Simulation summary

Crystal & Symmetry & Case & Functional & Calculated energy gap [eV] & measured \\
\hline
Y2C3N6 & C2/m, no. 12 & - & HSE06 & 3.61 & - \\
CaCs2S2 & Ibam, no. 72 & lattice fixed to that of Cs2CaSe2 & HSE06 & 3.15 & - \\
Zn3Hg3Se2S2Te2 & Cm, no. 8 & - & optB88-vdW & 0.00 & - \\
HfCuZn2 & F-43m & - & HSE06 & 0.00 & - \\
SnBa2S4 & Ama2, no. 40 & - & HSE06 & 3.59 & - \\
Zr2N2Te & P63/mmc & at 10 GPa & HSE06 & 0.00 & - \\
cubic magnesium germanide & - & - & SOGGA & 0.00 & band gap = 0.54 eV (antifluorite, 298 K) \\
MoHf3N4 & Pmm2, no. 25 & - & HSE03+SOC & 0.00 & - \\